Formula & Symmetry & Theory & Result \\
\hline
ZnZrHf₃Mg & I4/mmm, tetragonal & PBEsol & density of states within about 0.4 eV of the Fermi level 0.825 states/eV per atom; shear modulus (Hill average) 43.69 GPa; Young's modulus (Hill average) 112.6 GPa; highest zone-centre vibration of the computed cell 238.1 cm⁻¹; energy of mixing from MgZr4Zn and MgHf4Zn in the P4/mmm structure 10.18 meV/atom; Poisson's ratio (Hill average) 0.288 \\
Ga₂InSc₃N₆ & Pmmm, orthorhombic & r2SCAN & hole mass (harmonic mean over directions) 0.280 m_e \\